Computed values

- a-GaZnO (Ga:Zn = 5:1), Ga atom (neighbours O at 1.90, 1.90, 1.97 and 2.09 Å; H at 1.56 Å; nearest metal Ga at 2.92 Å; 1.56 Å from the defect) at interstitial H (charge -1; as H on metal; nearest metals Ga at 1.6 Å, Ga at 2.5 Å, Ga at 2.8 Å, Ga at 3.0 Å and Ga at 3.3 Å): LAK ΔSCF on r2SCAN geometries (remark: not checked against measurements; a learned potential made the glass; usually not the lowest form at this charge; without the cell's charged background, about 0.2 eV higher per unit of positive charge) Ga 2p BE shift vs. mean Ga BE of the defect-free film -0.66 eV
- initially clean m-HfO2(001) with 11.4 HF/nm² adsorbed (rearranged structure), lateral cell area of 1.05 nm²: RPBE//r2SCAN+rVV10 (remark: a rebuilt layer, which a real surface needn't reach) shift of the vacuum level from the unmodified surface, relative to the potential deep in the slab -0.98 eV
- F-covered monoclinic ZrO2(-111), 18.0 F atoms/nm², reaction Zr(acac)2* + 2 F* → Zr vacancy + ZrF2(acac)2(g) at a top Zr atom (originally bonded to already come out onto the surface, 6.4 Å from its site, and has 6 F), reconstructed surface, 1.33 nm² cell: RPBE//r2SCAN+rVV10 (remark: not checked against measurements; crowded by its periodic images; includes a rearrangement of the surface; the surface has many rebuilt forms, and lower ones may exist; the surface is metastable, as it has a lower form) energy to desorb the etch product 0.54 eV
- an adlayer of CH3O on Ru(10-15), 1.35 nm² cell: r2SCAN+rVV10//rev-vdW-DF2 integral formation energy per adsorbate at 0.7 nm⁻² coverage, vs. CH4(g), H2O(g) and H2(g) -0.05 eV, integral formation energy per adsorbate at 3.0 nm⁻² coverage, vs. CH4(g), H2O(g) and H2(g) -0.04 eV, integral formation energy per adsorbate at 4.4 nm⁻² coverage, vs. CH4(g), H2O(g) and H2(g) 0.11 eV, integral formation energy per adsorbate at 5.9 nm⁻² coverage, vs. CH4(g), H2O(g) and H2(g) 0.19 eV, integral formation energy per adsorbate at 6.6 nm⁻² coverage, vs. CH4(g), H2O(g) and H2(g) 0.26 eV, integral formation energy per adsorbate at 8.9 nm⁻² coverage, vs. CH4(g), H2O(g) and H2(g) 0.44 eV
- reaction Ti(N(CH3)2)2Cl2* → Ti(N(CH3)2)Cl2* + N(CH3)2* on Al-terminated Al3Ti(110): RPBE//rev-vdW-DF2 (remark: this method puts whole depositions too far uphill) surface reaction energy ΔE, each adsorbate in its own cell -0.45 eV
- gas-phase reaction PF3 → PF2 + F: ωB97M(2)//PBE0-D3(BJ) BDE at 298 K 545.8 kJ mol⁻¹
- MoO2(NH2)*-to-MoO(NH)(OH)* conversion on Mo/N-terminated beta-Mo2N(001): RPBE//rev-vdW-DF2 (remark: this method puts whole depositions too far uphill) surface reaction energy ΔE, each adsorbate in its own cell 0.74 eV
- CH3NHCH adsorbed on the Al/Co-terminated CoAl(110) surface: rev-vdW-DF2 (remark: some starts fell apart, so it may be short-lived) q_ads (Bader) -0.53 e, work-function difference between the surface with and without the adsorbate, one adsorbate per 0.91 nm² -0.97 eV, ω_max of the adsorbate (harmonic) 3262 cm⁻¹
- the reaction AlH(CH3)2Cl* → AlH(CH3)Cl* + CH3* on Al-terminated Al3Ta(110): harmonic transition-state theory on rev-vdW-DF2 (remark: this method missed its lab check on barriers) 200 °C forward rate constant, log10(k/s⁻¹) 5.4, 300 °C forward rate constant, log10(k/s⁻¹) 6.4, 400 °C forward rate constant, log10(k/s⁻¹) 7.1, log10 of the backward rate constant in site⁻¹ s⁻¹ at 300 °C and unit coverages 3.3
- reaction SiBr* + H* → HBr* + Si* on Si-terminated TiSi(210) (axes b < c < a): optB88-vdW//rev-vdW-DF2 (remark: not checked against measurements) surface reaction energy ΔE, each adsorbate in its own cell 1.07 eV
- α-quartz SiO2 (#154), S-B pair (S_O–B_Si), charge 0, C1 symmetry, local vibrational mode: the highest of 4, mainly a stretch of O-B: r²SCAN fraction of the mode's kinetic energy localized on the defect's B atom 0.45, fractional contribution to the kinetic energy of the mode from one oxygen atom located 1.37 Å from the defect boron 0.34, fractional contribution to the kinetic energy of the mode from one oxygen atom located 1.38 Å from the defect boron 0.03, angle between the c axis and the displacement of the defect B atom 47 degrees
- amorphous SiO2 film with TiN(001) top and bottom electrodes and 1.7 × 10¹⁴ cm⁻² of extra oxygen, Si atom (bonded to 4 O at 1.60 to 1.63 Å; 4.6 Å into the amorphous SiO2 from the electrode's outer plane) in a stack: PBEsol ΔSCF on r2SCAN geometries (remark: atoms' shifts narrowly missed their lab check; one small model of the interface; the shift's zero is unsure by a few tenths of an eV; the frozen core made Si's shifts 12% too large in test molecules) EB − ⟨EB⟩ for Si 2p (average taken in amorphous SiO2, 3–5.5 Å from the metal) 0.14 eV, initial-state contribution to the Si 2p core-level shift relative to the mean line in the amorphous SiO2 at 3 to 5.5 Å from the metal -0.09 eV, total minus initial-state Si 2p core-level shift (both relative to the mean line in amorphous SiO2 at 3 to 5.5 Å from the metal) 0.23 eV
- Sc2Al (P63/mmc): optB88-vdW//rev-vdW-DF2 E_form -0.38 eV atom⁻¹
- amorphous Ga-Zn oxide (Ga:Zn = 1:5), Zn atom (bonded to 3 O; to 4 O without the defect; 1.89 Å from the defect) at an O vacancy (charge +2; the missing O was bonded to 4 Zn; nearest metals Zn at 1.9 Å, Zn at 2.4 Å, Zn at 2.7 Å, Zn at 2.8 Å and Ga at 3.1 Å): LAK on r2SCAN geometries (remark: such values missed their lab check; a learned potential made the glass; includes a lasting rearrangement of the glass) nuclear quadrupole coupling constant C_Q of ⁶⁷Zn 50.8 MHz
- Al6Re (Cmcm), antisite disorder, long-range order parameter 0.75, where 1 is ordered and 0 random, atoms at rest, averaged over directions: LDA + Kubo-Greenwood on PBEsol geometries (remark: not checked against measurements; the perfect host distorts too) residual electrical resistivity 161 μΩ cm
- gas-phase reaction BiH3 + NH3 → BiH2(NH2) + H2: PBE0-D3(BJ) (remark: not checked against measurements) reaction enthalpy ΔHr at T = 298 K 49.3 kJ mol⁻¹, ΔrS(298 K, 1 bar) -8 J/(mol K)